a bilayer with phosphorene on top of tungsten disulfide was studied in r²SCAN+rVV10 with HSE06 band edges (remark: this method failed a lab check: barrier for holes), where its VBO (bottom layer − the top layer) equals -0.473 eV.